Calculated properties

- amorphous HfF4, reaction HfBr3* + F* + SiBr4(g) → HfBr4* + SiFBr3(g) at a top Hf atom (originally bonded to 6 F), 1.39 nm² cell: RPBE//r2SCAN+rVV10 (remark: not checked against measurements; a state may be metastable; one site of one small amorphous model) reaction energy of the ligand's uptake 0.50 eV
- Si2Cl6 adsorbed on hydroxylated monoclinic HfO2(-111), with 2.3 terminal OH and 2.3 bridging OH per nm², coverage 0.76 per nm², intact: r2SCAN+rVV10 (remark: partly dissociated, with a bond stretched by over 18%; at best metastable, as a reacted form is lower in r2SCAN+rVV10) adsorbate net charge from Bader analysis 0.15 e, vacuum level shift upon adsorption 0.90 eV
- the gas-phase reaction InMe3(OMe2) → InMe3 + Me2O: ωB97M-V//PBE0-D3(BJ) (remark: this method missed its lab check) enthalpy of bond dissociation at 298 K 52.1 kJ mol⁻¹, reaction Gibbs energy, Δ<sub>r</sub>G, at T = 298 K and p = 1 bar 8 kJ mol⁻¹, reaction Gibbs energy, Δ<sub>r</sub>G, at T = 500 K and p = 1 bar -23 kJ mol⁻¹, reaction Gibbs energy, Δ<sub>r</sub>G, at T = 700 K and p = 1 bar -53 kJ mol⁻¹
- Rh (metallic rhodium) (No. 225), F on a lattice site: r2SCAN relaxation volume V<sub>rel</sub> calculated with a supercell of 216 lattice sites -0.5 Å^3, distance from the point-defect atom to the closest rhodium atom 2.30 Å, off-center displacement of the F defect atom 0.57 Å, Q<sub>Bader</sub>(F), defect atom -0.68 e
- the gas-phase dissociative ionization e⁻ + SnCl3(dmae) → SnCl2(dmae)⁺ + Cl + 2 e⁻, dmae: 2-dimethylaminoethoxo: B2GP-PLYP-D3(BJ)//ωB97X-D3(BJ) (remark: not checked against measurements) thermodynamic threshold energy at 0 K 10.01 eV
- reaction Al(Me-amd)* → Al* + Me-amd* on Al/Rh-terminated RhAl(110), Me-amd: N,N'-dimethylacetamidinate: r2SCAN+rVV10//rev-vdW-DF2 (remark: the same calculation in rev-vdW-DF2 missed its lab check; DFT didn't follow the whole path) intrinsic activation energy of the surface step, from the adsorbed reactant 1.44 eV
- gaseous RuCpCl(CO)2, name: dicarbonylchloro(cyclopentadienyl)ruthenium: ωB97M-V//ωB97X-D3(BJ) (remark: not checked against measurements) ionisation energy (vertical) 8.27 eV, adiabatic ionization energy (AIE) 7.93 eV, VEA 0.13 eV, AEA 1.08 eV, negative-ion vertical detachment energy 1.86 eV
- gas-phase reaction BMe2(NHiPr) → BMe2(NH2) + propene: ωB97M-V//PBE0-D3(BJ) (remark: not checked against measurements) one-step activation enthalpy at 298 K 349.2 kJ mol⁻¹, ΔG^‡ for one step at 298 K, 1 bar 345 kJ mol⁻¹, ΔG^‡ for one step at 500 K, 1 bar 343 kJ mol⁻¹, ΔG^‡ for one step at 700 K, 1 bar 340 kJ mol⁻¹